DFT results

LAK on r2SCAN geometries gives an O atom (bonded to 4 Zn; 3.46 Å from the defect) at an O vacancy (charge 0; the missing O was bonded to 2 In and 2 Zn; nearest metals In at 1.7 Å, Zn at 2.1 Å, Zn at 2.4 Å, In at 2.6 Å and Zn at 3.2 Å) in amorphous indium-zinc oxide (1:2 In:Zn) (remark: such values missed their lab check; a learned potential made the glass; it may ionize in a larger cell) a C_Q (e²qQ/h) of ¹⁷O of -3.12 MHz. r2SCAN gives an O atom (neighbours Ga at 1.87 Å (which has 4 O), Ga at 1.88 Å (4 O), Ga at 2.03 Å (3 O); 2.61 Å from the defect) at an O vacancy holding one H (charge -1; as H on metal; the missing O was bonded to 2 Ga and 1 Zn; nearest metals Ga at 1.7 Å, Ga at 2.0 Å, Zn at 2.2 Å, Ga at 3.6 Å and Ga at 3.6 Å) in amorphous Ga-Zn oxide (Ga:Zn = 1:1) (remark: such values missed their lab check; a learned potential made the glass; metals trap two of the electrons) a C_Q (e²qQ/h) of ¹⁷O of 5.26 MHz and a ηQ of 0.27. HSE06 on r2SCAN geometries predicts that an O atom (bonded to 2 In and 2 Ga; 3.35 Å from the defect) at an O vacancy (charge 0; the missing O was bonded to 3 In; nearest metals In at 1.6 Å, In at 1.8 Å, In at 2.3 Å, Ga at 3.6 Å and In at 3.8 Å) in amorphous indium-gallium oxide (3:1 In:Ga) (remark: such values missed their lab check; a learned potential made the glass) has a C_Q (e²qQ/h) of ¹⁷O of 1.92 MHz. HSE06 on r2SCAN geometries gives an O atom (bonded to 3 In and 1 Ga; 3.57 Å from the defect) at an O vacancy (charge +2; the missing O was bonded to 1 In, 1 Ga and 1 Zn; nearest metals Ga at 2.1 Å, Zn at 2.1 Å, In at 2.2 Å, Ga at 3.1 Å and Ga at 3.3 Å) in amorphous In-Ga-Zn-O (In:Ga:Zn = 3:2:1) (remark: such values missed their lab check; a learned potential made the glass) a C_Q (e²qQ/h) of ¹⁷O of 2.56 MHz. HSE06 on r2SCAN geometries predicts that an O atom (bonded to 1 In and 3 Ga at 1.89 to 2.21 Å) in amorphous In-Ga-Zn oxide (In:Ga:Zn = 1:4:1) (defect-free, quenched sample 8) (remark: such values missed their lab check; a learned potential made the glass) has a C_Q (e²qQ/h) of ¹⁷O of -2.16 MHz. HSE06 on r2SCAN geometries gives an O atom (bonded to 1 Ga and 3 Zn at 1.86 to 2.09 Å) in amorphous gallium-zinc oxide (1:2 Ga:Zn) (defect-free, quenched sample 4) (remark: such values missed their lab check; a learned potential made the glass) a C_Q (e²qQ/h) of ¹⁷O of -2.89 MHz. r2SCAN gives an O atom (neighbours Ga at 1.94 Å (which has 4 O), Zn at 1.98 Å (4 O), Ga at 1.99 Å (6 O); 2.19 Å from the defect) at an O vacancy (charge 0; the missing O was bonded to 3 Ga; nearest metals Ga at 1.6 Å, Ga at 2.5 Å, Zn at 2.6 Å, Ga at 2.6 Å and Ga at 3.3 Å) in amorphous In-Ga-Zn-O (In:Ga:Zn = 1:3:2) (remark: such values missed their lab check; a learned potential made the glass) a C_Q (e²qQ/h) of ¹⁷O of -3.78 MHz and a ηQ of 0.40. HSE06 on r2SCAN geometries gives an O atom (bonded to 1 In, 1 Ga and 2 Zn at 1.84 to 2.25 Å) in amorphous In-Ga-Zn oxide (In:Ga:Zn = 1:1:4) (defect-free, quenched sample 5) (remark: such values missed their lab check; a learned potential made the glass) a C_Q (e²qQ/h) of ¹⁷O of 3.18 MHz. LAK on r2SCAN geometries predicts that an O atom (bonded to 2 In and 1 Zn; 3.46 Å from the defect) at an O vacancy holding one H (charge -1; as H on metal; the missing O was bonded to 2 In and 2 Zn; nearest metals In at 1.7 Å, Zn at 1.9 Å, In at 2.1 Å, Zn at 2.4 Å and Ga at 3.4 Å) in amorphous InGaZnO₄ quenched at 3 K/ps (remark: such values missed their lab check; a learned potential made the glass; it may ionize in a larger cell; metals trap two of the electrons, and in HSE06 such forms are almost never as stable as charge +1) has a C_Q (e²qQ/h) of ¹⁷O of 5.40 MHz. LAK on r2SCAN geometries gives an O atom (bonded to 2 In and 1 Ga; 2.95 Å from the defect) at an O vacancy (charge +2; the missing O was bonded to 2 In and 2 Zn; nearest metals Zn at 2.2 Å, In at 2.2 Å, Zn at 2.6 Å, In at 2.6 Å and Ga at 3.3 Å) in amorphous In-Ga-Zn oxide (In:Ga:Zn = 5:1:6) (remark: such values missed their lab check; a learned potential made the glass) a C_Q (e²qQ/h) of ¹⁷O of 4.70 MHz. r2SCAN gives an O atom (bonded to 1 In and 2 Ga at 1.84 to 2.18 Å) in amorphous In-Ga-Zn-O (In:Ga:Zn = 1:2:1) (defect-free, quenched sample 5) (remark: such values missed their lab check; a learned potential made the glass) a C_Q (e²qQ/h) of ¹⁷O of 5.72 MHz and a ηQ of 0.73. HSE06 on r2SCAN geometries predicts that an O atom (bonded to 3 Ga; 2.09 Å from the defect) at an O vacancy (charge +2; the missing O was bonded to 3 Ga; nearest metals Ga at 1.4 Å, Ga at 2.0 Å, Ga at 2.3 Å, Ga at 2.7 Å and Ga at 3.3 Å) in amorphous Ga2O3 (remark: such values missed their lab check; a learned potential made the glass) has a C_Q (e²qQ/h) of ¹⁷O of 5.89 MHz. r2SCAN gives an O atom (bonded to 2 Ga and 1 Zn; 3.44 Å from the defect) at interstitial H (charge -1; as H on metal; nearest metals Ga at 1.6 Å, Ga at 2.7 Å, Zn at 2.8 Å, Zn at 3.0 Å and Ga at 3.0 Å) in amorphous gallium-zinc oxide (2:1 Ga:Zn) (remark: such values missed their lab check; a learned potential made the glass; usually not the lowest form at this charge; includes a lasting rearrangement of the glass) a C_Q (e²qQ/h) of ¹⁷O of 5.60 MHz and a ηQ of 0.33. HSE06 on r2SCAN geometries predicts that an O atom (bonded to 1 In and 2 Ga; 3.96 Å from the defect) at an O vacancy holding one H (charge -1; as H on metal; the missing O was bonded to 1 In, 1 Ga and 2 Zn; nearest metals Zn at 1.8 Å, Zn at 1.9 Å, Ga at 2.1 Å, In at 2.4 Å and In at 3.4 Å) in amorphous In-Ga-Zn-O (In:Ga:Zn = 2:3:1) (remark: such values missed their lab check; a learned potential made the glass; metals trap two of the electrons, and in HSE06 such forms are almost never as stable as charge +1) has a C_Q (e²qQ/h) of ¹⁷O of 5.69 MHz. r2SCAN predicts that an O atom (bonded to 3 In and 1 Ga; 3.54 Å from the defect) at an O vacancy holding one H (charge +1; as H on metal; the missing O was bonded to 4 In; nearest metals In at 2.1 Å, In at 2.2 Å, In at 2.6 Å, In at 2.6 Å and In at 3.7 Å) in amorphous In-Ga-Zn-O (In:Ga:Zn = 3:1:1) (remark: such values missed their lab check; a learned potential made the glass) has a C_Q (e²qQ/h) of ¹⁷O of 2.59 MHz and a ηQ of 0.39. r2SCAN predicts that an O atom (bonded to 4 In; 2.74 Å from the defect) at interstitial H (charge -1; as H on metal; nearest metals In at 1.9 Å, In at 2.0 Å, Zn at 2.7 Å, In at 2.9 Å and In at 3.5 Å) in amorphous indium-zinc oxide (5:1 In:Zn) (remark: such values missed their lab check; a learned potential made the glass; usually not the lowest form at this charge; includes a lasting rearrangement of the glass) has a C_Q (e²qQ/h) of ¹⁷O of -1.32 MHz and a ηQ of 0.87.